[r2SCAN] Ru_Si substitutional defect at the (112) symmetric [1-10]-tilt grain boundary in C11b MoSi2, area per solute atom of 0.82 nm² (remark: not checked against measurements; the solute relaxes over 1 Å off that site): segregation energy from a substitutional site in bulk MoSi2 (negative if bound) (most stable site) = -2.69 eV